Calculated properties

According to r2SCAN (VASP, on a learned potential's structure, coarse mesh), the pristine Σ9(221) Cu GB has a grain boundary energy per unit area of 0.867 J m⁻².